Gd4S3Br6 (C2/c) / PBE+U / net magnetic moment: 0.00 μB/atom
GeGa2Te4 (#119) / PBEsol / formation energy: -0.08 eV/atom
RuGe (#221) / PBEsol / volume: 13.6 Å³/atom
Ga2Al4PAs5 (Cm) / PBEsol / volume: 22.4 Å³/atom
Zr3SiO8 (#10), on the lattice of Sn3SiO8 / PBEsol / computed smallest direct gap: 2.689 eV
VRuO4 (#65), +2% biaxial strain in the (001) plane / r²SCAN / computed band gap: 0.00 eV
CoPd2Si6 (#71) / optB86b-vdW / density of states within about 0.2 eV of the Fermi level: 0.239 states/eV per atom
Sn2SeTe (Cm), +1.5% uniaxial strain along [001] / PBEsol / longest distance from Te to its first shell of neighbours: 3.242 Å / mean transverse strain: -0.481 %
SnGe2Si3N8 (#5) / PET-OMat-S (machine-learned potential) / shear modulus (Hill average): 104.9 GPa / Young's modulus (Hill average): 268.0 GPa / Poisson's ratio (Hill average): 0.277 / Vickers hardness (empirical estimate): 15.84 GPa / longitudinal speed of sound in a polycrystal: 8.384 km/s / transverse speed of sound in a polycrystal: 4.655 km/s
Pb2ZrTiO6 (P4mm), +1% uniaxial strain along [110], other dimensions held / PBE / energy relative to the unstrained cell: 0.810 meV/atom / uniaxial stress, positive in tension: 1.996 GPa
CuZnCr4O8 (#119), +2.4% biaxial strain in the (100) plane / MACE-MPA-0 (machine-learned potential) / volume: 11.0 Å³/atom
Ti6TaVC4 (#8), at 6 GPa / PBE / lattice constant a: 10.37 Å / lattice constant b: 5.971 Å / lattice constant c: 5.981 Å / density: 6.208 g/cm³ / mean distance to the nearest neighbour: 2.064 Å / shortest distance from Ti to its first shell of neighbours: 2.070 Å